Calculated properties

| Crystal | Case | Functional | Remark | Result |
|---|---|---|---|---|
| otherwise H-passivated Si(110) surface | reaction H2O(g) → OH* + H* (dissociative adsorption) at two bonded surface atoms (bare Si and bare Si), surface supercell of 1.25 nm² | transition-state theory on HSE06-D3(BJ)//r²SCAN+rVV10 | r2SCAN+rVV10 missed its lab check on barriers | log₁₀ of the rate of crossing the barrier from the gas, per free site, in s⁻¹, at p = 1 Torr and T = 400 °C 4.4; log₁₀ of the rate of crossing the barrier from the gas, per free site, in s⁻¹, at p = 1 Torr and T = 600 °C 3.8; log₁₀ of the rate of crossing the barrier from the gas, per free site, in s⁻¹, at p = 1 Torr and T = 800 °C 3.6; log₁₀ of the rate of crossing the barrier from the gas, per free site, in s⁻¹, at p = 1 Torr and T = 1000 °C 3.4; log10 k_ads→TS (k in s⁻¹) at 400 °C 9.2; log10 k_ads→TS (k in s⁻¹) at 600 °C 10.0 |
| β-Si3N4(0001) surface terminated with 6.0 F and 6.0 NH per nm² | etch step (*N)SiF3 + CHF3(g) → *N(CHF2) + SiF4(g) (CHF3 breaking the last Si-N back bond; once the site has reacted with 2 HF), cell area 1.50 nm² | transition-state theory on RPBE//r²SCAN+rVV10 | r2SCAN+rVV10 missed its lab check on barriers; a lower path may exist | log10 of the rate per vacant site in s⁻¹ for barrier crossing from the gas phase, 1 Torr and 25 °C -61.1; log10 of the rate per vacant site in s⁻¹ for barrier crossing from the gas phase, 1 Torr and 250 °C -34.5; log10 of the rate per vacant site in s⁻¹ for barrier crossing from the gas phase, 1 Torr and 600 °C -20.2 |